Relaxed structures from a DFT study of CH3OH adsorbed on Ru(10-15) precovered with 2.4 Me-amd per nm²

They can include metastable forms and reference structures, such as a clean host or a free molecule. Learned potentials proposed many of the starting structures, and made any amorphous part.

A slab (C17H40N8ORu100), relaxed in rev-vdW-DF2 with the first 50 atoms held:
166
Lattice="14.2115 0 0 -6.4626 11.9131 0 0 0 25" pbc="T T F"
Ru 7.378 0.919 6
Ru 6.086 3.301 6
Ru 4.793 5.684 6
Ru 3.501 8.067 6
Ru 2.208 10.449 6
Ru 0.273 0.148 6.134
Ru -1.02 2.53 6.134
Ru -2.312 4.913 6.134
Ru -3.605 7.296 6.134
Ru -4.897 9.678 6.134
Ru 4.793 1.058 6.803
Ru 3.501 3.441 6.803
Ru 2.208 5.824 6.803
Ru 0.916 8.206 6.803
Ru -0.377 10.589 6.803
Ru 11.899 0.287 6.937
Ru 10.607 2.67 6.937
Ru 9.314 5.053 6.937
Ru 8.022 7.435 6.937
Ru 6.729 9.818 6.937
Ru 2.208 1.198 7.607
Ru 0.916 3.581 7.607
Ru -0.377 5.963 7.607
Ru -1.669 8.346 7.607
Ru -2.962 10.729 7.607
Ru 9.314 0.427 7.741
Ru 8.022 2.81 7.741
Ru 6.729 5.192 7.741
Ru 5.437 7.575 7.741
Ru 4.144 9.957 7.741
Ru -0.377 1.338 8.411
Ru -1.669 3.72 8.411
Ru -2.962 6.103 8.411
Ru -4.254 8.485 8.411
Ru -5.547 10.868 8.411
Ru 6.729 0.567 8.544
Ru 5.437 2.949 8.544
Ru 4.144 5.332 8.544
Ru 2.852 7.714 8.544
Ru 1.559 10.097 8.544
Ru 11.25 1.477 9.214
Ru 9.957 3.86 9.214
Ru 8.665 6.242 9.214
Ru 7.372 8.625 9.214
Ru 6.08 11.008 9.214
Ru 4.144 0.706 9.348
Ru 2.852 3.089 9.348
Ru 1.559 5.471 9.348
Ru 0.267 7.854 9.348
Ru -1.026 10.237 9.348
Ru 8.672 1.621 10.023
Ru 7.379 3.995 10.011
Ru 6.077 6.386 10.017
Ru 4.788 8.767 10.023
Ru 3.498 11.151 10.021
Ru 1.569 0.846 10.121
Ru 0.282 3.232 10.121
Ru -1.015 5.618 10.122
Ru -2.304 7.997 10.123
Ru -3.602 10.38 10.12
Ru 6.078 1.758 10.794
Ru 4.794 4.146 10.764
Ru 3.484 6.519 10.772
Ru 2.203 8.911 10.776
Ru 0.915 11.292 10.772
Ru 13.177 0.986 10.938
Ru 11.889 3.373 10.938
Ru 8.011 10.503 10.943
Ru 10.59 5.761 10.954
Ru 9.296 8.128 10.957
Ru 3.473 1.885 11.648
Ru 2.191 4.278 11.645
Ru 0.906 6.652 11.648
Ru 10.597 1.124 11.721
Ru 9.316 3.517 11.7
Ru 7.992 5.877 11.7
Ru 6.691 8.257 11.728
Ru -0.393 9.031 11.65
Ru 5.405 10.647 11.739
Ru -1.691 11.413 11.653
Ru 0.886 2.016 12.336
Ru -0.398 4.396 12.323
Ru -1.701 6.804 12.336
Ru -3.002 9.151 12.344
Ru -4.302 11.547 12.349
Ru 7.973 1.239 12.514
Ru 6.645 3.637 12.465
Ru 5.343 6.004 12.476
Ru 4.073 8.364 12.474
Ru 2.798 10.765 12.469
Ru 12.569 2.226 13.137
Ru 9.943 6.965 13.142
Ru 8.749 9.351 13.127
Ru 7.407 11.735 13.081
Ru 5.463 1.433 13.218
Ru 11.374 4.601 13.153
Ru 4.18 3.785 13.288
Ru 2.87 6.14 13.306
Ru 1.592 8.607 13.296
Ru 0.236 10.925 13.285
H 9.787 2.063 14.223
O 8.881 1.846 14.569
H 9.246 4.54 14.768
H 7.501 4.808 14.848
N 8.707 6.569 14.774
H 0.448 6.36 14.856
N 8.017 8.778 14.936
H 12.29 0.229 15.236
N 12.233 2.306 15.171
N -2.478 4.567 15.209
C 8.482 5.189 15.204
N 2.312 5.459 15.169
H -2.614 6.656 15.241
H -1.945 11.238 15.184
N 4.042 3.918 15.331
C 7.901 7.496 15.31
N 1.825 9.043 15.307
N -0.009 10.459 15.265
H 3.065 11.895 15.297
H 3.668 8.058 15.367
H 6.207 9.826 15.371
H 7.724 10.779 15.414
C 8.992 0.889 15.633
H 5.729 2.712 15.563
C 0.982 5.829 15.656
C 7.274 9.801 15.66
H 6.208 6.287 15.798
H 7.969 0.614 15.916
C 12.49 1.076 15.91
C 12.049 3.445 15.862
C 3.017 4.575 15.892
H 0.393 4.93 15.909
C -1.201 10.967 15.946
C -2.525 5.827 15.956
C 3.006 8.606 16.05
C 0.909 9.773 15.961
H 13.542 1.011 16.247
C 4.906 3.105 16.182
H 8.523 5.089 16.306
C 6.822 7.068 16.277
H 9.513 1.347 16.491
H -1.608 5.995 16.547
H 1.018 6.499 16.536
H 6.157 7.894 16.544
H 3.569 9.47 16.455
H -0.987 11.87 16.55
H 4.368 2.246 16.623
H 10.815 5.879 16.632
H -1.656 10.202 16.598
H 11.835 0.956 16.791
H 7.358 9.681 16.756
H 2.755 7.933 16.89
H 5.358 3.695 17.002
H 7.241 6.641 17.203
C 2.632 4.272 17.32
H 2.113 3.298 17.375
C 12.207 3.417 17.365
C 0.953 9.835 17.469
H -1.067 2.917 17.651
H 1.968 5.034 17.738
H 11.385 2.848 17.829
H -2.01 4.418 17.802
H 1.925 10.23 17.804
H 0.85 8.831 17.912
H 0.167 10.475 17.879
H 3.52 4.199 17.961

A slab (C17H40N8ORu100), relaxed in rev-vdW-DF2 with the first 50 atoms held:
166
Lattice="14.2115 0 0 -6.4626 11.9131 0 0 0 25" pbc="T T F"
Ru 7.378 0.919 6
Ru 6.086 3.301 6
Ru 4.793 5.684 6
Ru 3.501 8.067 6
Ru 2.208 10.449 6
Ru 0.273 0.148 6.134
Ru -1.02 2.53 6.134
Ru -2.312 4.913 6.134
Ru -3.605 7.296 6.134
Ru -4.897 9.678 6.134
Ru 4.793 1.058 6.803
Ru 3.501 3.441 6.803
Ru 2.208 5.824 6.803
Ru 0.916 8.206 6.803
Ru -0.377 10.589 6.803
Ru 11.899 0.287 6.937
Ru 10.607 2.67 6.937
Ru 9.314 5.053 6.937
Ru 8.022 7.435 6.937
Ru 6.729 9.818 6.937
Ru 2.208 1.198 7.607
Ru 0.916 3.581 7.607
Ru -0.377 5.963 7.607
Ru -1.669 8.346 7.607
Ru -2.962 10.729 7.607
Ru 9.314 0.427 7.741
Ru 8.022 2.81 7.741
Ru 6.729 5.192 7.741
Ru 5.437 7.575 7.741
Ru 4.144 9.957 7.741
Ru -0.377 1.338 8.411
Ru -1.669 3.72 8.411
Ru -2.962 6.103 8.411
Ru -4.254 8.485 8.411
Ru -5.547 10.868 8.411
Ru 6.729 0.567 8.544
Ru 5.437 2.949 8.544
Ru 4.144 5.332 8.544
Ru 2.852 7.714 8.544
Ru 1.559 10.097 8.544
Ru 11.25 1.477 9.214
Ru 9.957 3.86 9.214
Ru 8.665 6.242 9.214
Ru 7.372 8.625 9.214
Ru 6.08 11.008 9.214
Ru 4.144 0.706 9.348
Ru 2.852 3.089 9.348
Ru 1.559 5.471 9.348
Ru 0.267 7.854 9.348
Ru -1.026 10.237 9.348
Ru 8.672 1.621 10.023
Ru 7.379 3.995 10.011
Ru 6.077 6.386 10.017
Ru 4.788 8.767 10.022
Ru 3.498 11.151 10.021
Ru 1.569 0.846 10.121
Ru 0.282 3.233 10.121
Ru -1.015 5.618 10.122
Ru -2.304 7.997 10.123
Ru -3.602 10.38 10.12
Ru 6.078 1.758 10.793
Ru 4.794 4.146 10.765
Ru 3.485 6.52 10.771
Ru 2.203 8.912 10.777
Ru 0.915 11.292 10.772
Ru 13.177 0.986 10.937
Ru 11.889 3.373 10.938
Ru 8.011 10.503 10.943
Ru 10.591 5.761 10.954
Ru 9.297 8.128 10.957
Ru 3.473 1.885 11.648
Ru 2.191 4.278 11.645
Ru 0.907 6.652 11.648
Ru 10.597 1.124 11.721
Ru 9.316 3.517 11.7
Ru 7.992 5.877 11.7
Ru 6.691 8.257 11.728
Ru -0.393 9.031 11.65
Ru 5.405 10.648 11.739
Ru -1.691 11.414 11.653
Ru 0.886 2.016 12.336
Ru -0.397 4.396 12.323
Ru -1.701 6.804 12.336
Ru -3.001 9.151 12.345
Ru -4.301 11.547 12.349
Ru 7.974 1.239 12.514
Ru 6.646 3.638 12.465
Ru 5.344 6.005 12.476
Ru 4.074 8.364 12.474
Ru 2.799 10.765 12.468
Ru 12.569 2.226 13.136
Ru 9.943 6.965 13.142
Ru 8.75 9.351 13.127
Ru 7.407 11.735 13.081
Ru 5.463 1.433 13.218
Ru 11.374 4.601 13.153
Ru 4.18 3.786 13.289
Ru 2.87 6.14 13.306
Ru 1.593 8.608 13.296
Ru 0.236 10.925 13.285
H 9.79 2.07 14.216
O 8.886 1.849 14.567
H 9.248 4.54 14.767
H 7.503 4.809 14.846
N 8.71 6.57 14.775
H 0.456 6.354 14.868
N 8.021 8.779 14.938
H 12.308 0.232 15.236
N 12.241 2.308 15.171
N -2.474 4.569 15.208
C 8.483 5.189 15.204
N 2.328 5.47 15.175
H -2.605 6.659 15.238
H -1.93 11.249 15.2
N 4.061 3.931 15.333
C 7.904 7.496 15.311
N 1.84 9.052 15.304
N 0.006 10.469 15.269
H 3.081 11.9 15.289
H 3.682 8.065 15.356
H 6.216 9.832 15.378
H 7.737 10.779 15.422
C 9.007 0.892 15.629
H 5.749 2.725 15.557
C 1.001 5.84 15.671
C 7.284 9.802 15.666
H 6.208 6.29 15.793
H 7.987 0.613 15.918
C 12.504 1.08 15.91
C 12.054 3.447 15.861
C 3.044 4.596 15.9
H 0.421 4.941 15.947
C -2.519 5.829 15.954
C 3.027 8.62 16.04
C 0.93 9.787 15.961
C -1.179 10.984 15.957
H 13.556 1.021 16.247
C 4.936 3.128 16.182
H 8.523 5.088 16.305
C 6.823 7.069 16.276
H 3.594 9.487 16.433
H 9.532 1.351 16.484
H -1.603 5.995 16.546
H 1.043 6.525 16.539
H 6.16 7.896 16.544
H 4.402 2.277 16.643
H 10.819 5.886 16.627
H -1.629 10.225 16.62
H -0.958 11.892 16.55
H 11.849 0.957 16.791
H 7.368 9.679 16.762
H 2.783 7.955 16.889
H 5.401 3.728 16.988
H 7.239 6.638 17.201
C 2.681 4.316 17.338
H 2.162 3.345 17.418
C 12.209 3.42 17.365
C 0.989 9.861 17.469
H -1.062 2.928 17.653
H 11.39 2.844 17.826
H -2.019 4.421 17.803
H 2.025 5.087 17.755
H 1.964 10.26 17.791
H 0.891 8.86 17.921
H 0.207 10.504 17.881
H 3.58 4.253 17.966

A slab (C17H40N8ORu100), relaxed in rev-vdW-DF2 with the first 50 atoms held:
166
Lattice="14.2115 0 0 -6.4626 11.9131 0 0 0 25" pbc="T T F"
Ru 7.378 0.919 6
Ru 6.086 3.301 6
Ru 4.793 5.684 6
Ru 3.501 8.067 6
Ru 2.208 10.449 6
Ru 0.273 0.148 6.134
Ru -1.02 2.53 6.134
Ru -2.312 4.913 6.134
Ru -3.605 7.296 6.134
Ru -4.897 9.678 6.134
Ru 4.793 1.058 6.803
Ru 3.501 3.441 6.803
Ru 2.208 5.824 6.803
Ru 0.916 8.206 6.803
Ru -0.377 10.589 6.803
Ru 11.899 0.287 6.937
Ru 10.607 2.67 6.937
Ru 9.314 5.053 6.937
Ru 8.022 7.435 6.937
Ru 6.729 9.818 6.937
Ru 2.208 1.198 7.607
Ru 0.916 3.581 7.607
Ru -0.377 5.963 7.607
Ru -1.669 8.346 7.607
Ru -2.962 10.729 7.607
Ru 9.314 0.427 7.741
Ru 8.022 2.81 7.741
Ru 6.729 5.192 7.741
Ru 5.437 7.575 7.741
Ru 4.144 9.957 7.741
Ru -0.377 1.338 8.411
Ru -1.669 3.72 8.411
Ru -2.962 6.103 8.411
Ru -4.254 8.485 8.411
Ru -5.547 10.868 8.411
Ru 6.729 0.567 8.544
Ru 5.437 2.949 8.544
Ru 4.144 5.332 8.544
Ru 2.852 7.714 8.544
Ru 1.559 10.097 8.544
Ru 11.25 1.477 9.214
Ru 9.957 3.86 9.214
Ru 8.665 6.242 9.214
Ru 7.372 8.625 9.214
Ru 6.08 11.008 9.214
Ru 4.144 0.706 9.348
Ru 2.852 3.089 9.348
Ru 1.559 5.471 9.348
Ru 0.267 7.854 9.348
Ru -1.026 10.237 9.348
Ru 8.661 1.619 10.017
Ru 7.373 4.003 10.022
Ru 6.088 6.391 10.028
Ru 4.797 8.77 10.022
Ru 3.505 11.146 10.015
Ru 1.569 0.853 10.123
Ru 0.28 3.232 10.124
Ru -1.017 5.614 10.122
Ru -2.307 7.994 10.123
Ru -3.597 10.381 10.118
Ru 6.073 1.756 10.766
Ru 4.785 4.145 10.777
Ru 3.498 6.527 10.759
Ru 2.201 8.907 10.784
Ru 0.917 11.292 10.765
Ru 9.297 8.126 10.929
Ru 8.012 10.522 10.94
Ru 13.17 0.993 10.954
Ru 11.881 3.363 10.959
Ru 10.596 5.738 10.95
Ru 3.49 1.89 11.646
Ru -0.406 9.036 11.649
Ru -1.683 11.424 11.645
Ru 10.577 1.115 11.7
Ru 9.277 3.492 11.726
Ru 2.193 4.263 11.652
Ru 7.99 5.88 11.74
Ru 0.893 6.647 11.653
Ru 5.431 10.653 11.729
Ru 6.71 8.271 11.756
Ru 0.878 2.039 12.336
Ru -0.417 4.389 12.347
Ru -1.714 6.779 12.349
Ru -2.982 9.165 12.325
Ru -4.271 11.555 12.315
Ru 7.924 1.239 12.475
Ru 6.668 3.594 12.467
Ru 5.378 6.025 12.468
Ru 4.078 8.377 12.479
Ru 2.784 10.77 12.47
Ru 12.531 2.198 13.142
Ru 11.332 4.581 13.136
Ru 9.994 6.976 13.081
Ru 8.712 9.371 13.119
Ru 1.604 8.582 13.212
Ru 7.493 11.745 13.154
Ru 5.443 1.372 13.298
Ru 4.185 3.847 13.29
Ru 2.844 6.171 13.276
Ru 0.304 10.94 13.293
N 11.273 1.769 14.747
H 6.446 7.307 14.661
H 5.384 11.663 14.762
H 3.631 11.901 14.781
H 3.058 1.66 14.896
N 10.582 3.977 14.931
C 11.055 0.387 15.172
N 4.922 0.751 15.182
H 6.361 3.27 15.226
H -4.184 7.913 15.204
N 8.77 9.572 15.159
N -6.305 11.726 15.187
H 0.014 1.902 15.267
C 10.453 2.689 15.276
N 4.574 4.362 15.258
H 8.843 5.162 15.318
N 2.821 5.879 15.293
H 4.462 8.389 15.323
N 0.173 11.103 15.337
H 0.957 6.813 15.389
H 5.911 9.417 15.543
H 10.432 5.933 15.605
O 6.265 7.346 15.632
H 1.842 9.873 15.566
C 3.623 1.18 15.707
H 8.786 1.429 15.725
C 9.869 4.994 15.697
C 8.347 10.641 15.841
C 5.801 3.913 15.919
C 3.798 5.218 15.935
C 5.428 8.477 15.862
C 9.357 8.462 15.897
C -0.822 11.795 15.91
C 0.02 1.05 15.961
H 3.034 0.313 16.055
C 1.786 6.562 16.067
C 9.347 2.247 16.207
H 6.434 4.776 16.192
C 1.044 10.301 16.192
H 11.056 0.291 16.275
H 8.588 7.764 16.269
H 8.639 3.055 16.411
H 13.288 1.09 16.533
H 3.715 1.914 16.529
H 2.156 7.5 16.521
H 0.861 1.19 16.662
H -4.209 8.798 16.728
H 0.502 9.469 16.675
H 5.592 3.32 16.829
H 9.825 4.751 16.773
H 1.378 5.916 16.864
H 5.231 8.519 16.945
H 1.528 10.909 16.981
H 9.735 1.866 17.166
C 4.067 5.455 17.399
C 8.35 10.613 17.354
C -1.151 11.556 17.364
H 5.076 5.885 17.507
H -1.642 10.575 17.49
H 8.105 9.607 17.716
H 4.646 0.412 17.767
H 3.351 6.148 17.847
H -4.876 10.887 17.77
H 7.611 11.311 17.762
H 4.046 4.513 17.969
H -0.239 11.539 17.974
